At the vdW-DF2 level, neutral V$_{\mathrm{La}}$ in LaNiGeN [P4/nmm, tetragonal] (32-atom host supercell) shows a density of states within about 0.4 eV of the Fermi level of 0.448 states/eV per atom.
According to DFT (r2SCAN), Mg$_{\mathrm{Zn}}$ (site 1 of 2) in Au$_8$AgZn$_5$ [I$\bar{4}$, tetragonal] (1-in-10 replacement) has a density of states within about 0.4 eV of the Fermi level of 0.268 states/eV per atom.
According to optB88-vdW, a neutral Pt-on-Se antisite (site 1 of 4) in SnPt3Se8 [P-3m1] (36-atom cell) has a density of states within about 0.4 eV of the Fermi level of 0.136 states/eV per atom.
According to rVV10, neutral V$_{\mathrm{S}}$ (site 2 of 4) in Hf$_2$TaS$_4$Se$_2$ [P3m1, trigonal] (36-atom host supercell) (remark: doubtful: the average over energy may be far from the value at the Fermi level itself, and can even change the other way) has a density of states within about 0.4 eV of the Fermi level of 0.262 states/eV per atom.
At the hybrid DFT (HSE06) level, Fe$_7$Co$_5$Pd$_2$ [P4/mmm, tetragonal] shows a density of states within about 0.4 eV of the Fermi level of 0.281 states/eV per atom, a spin polarisation near the Fermi level of -21.06 % and a largest spin moment on one atom of 3.490 μB.
At the hybrid DFT (HSE06) level, Zr$_{\mathrm{Ag}}$ in L12 Pt$_3$Ag [Pm$\bar{3}$m, cubic] (1-in-8 replacement) shows a density of states within about 0.4 eV of the Fermi level of 0.644 states/eV per atom.
According to HSE12s, La$_2$Au$_4$GaSi$_3$ [C222, orthorhombic] has a density of states within about 0.4 eV of the Fermi level of 0.297 states/eV per atom.
According to DFT-PBEsol, Mo$_{\mathrm{Pt}}$ in fct CoPt (1-in-16 replacement) (remark: doubtful) has a density of states within about 0.4 eV of the Fermi level of 1.197 states/eV per atom, a spin polarisation near the Fermi level of -48.41 %, a net spin moment of the cell of 31.07 μB and a largest spin moment on one atom of 1.798 μB.
At the DFT-PBEsol level, Au2InBSe4 [I-4] shows a density of states within about 0.4 eV of the Fermi level of 0.176 states/eV per atom.
According to HISS, neutral V$_{\mathrm{La}}$ (site 3 of 4) in La$_9$ScSn$_2$ [P4/mmm, tetragonal] (24-atom host supercell) has a density of states within about 0.4 eV of the Fermi level of 1.017 states/eV per atom.
At the DFT (r2SCAN) level, Fe substituting for Ni in CoNi2Ga6 [P-3m1] (1 in 8) shows a density of states within about 0.4 eV of the Fermi level of 0.489 states/eV per atom, a spin polarisation near the Fermi level of 0.71 % and a largest spin moment on one atom of 2.205 μB.
At the DFT (LDA) level, Ni$_{\mathrm{Au}}$ in Au$_2$Zn$_3$ [P$\bar{3}$m1, trigonal] (1-in-18 replacement) shows a density of states within about 0.4 eV of the Fermi level of 0.346 states/eV per atom.